DFT results

Within DD-PBE0, F on the O sublattice at the (101) twin boundary of monoclinic HfO2 (defect charge +1, 1 atom per 0.82 nm² of GB plane) (remark: not checked against measurements; no finite-size charge correction) is found to have a segregation energy at the most stable site, relative to a substitutional site in bulk HfO2 (negative = favorable segregation) of -0.19 eV.